DFT results

| Crystal | Symmetry | System | Functional | Perpendicular strain ε⊥ along the (0001) normal [%] |
|---|---|---|---|---|
| SnPbGe2Te6 | P312 | +0.5% biaxial strain in the (0001) plane | r2SCAN+rVV10 | -0.174 |